Simulation summary

According to HSE06, CaPdSn6 (P4/mmm) (remark: doubtful: it includes the strain energy of another functional's geometry) has a formation energy from the elements of -0.21 eV per atom.